Calculated properties

- CuAl2-type dichromium boride: WC calculated band gap 0.00 eV; vs expt.: band gap 0 eV (tetragonal, metallic, no gap)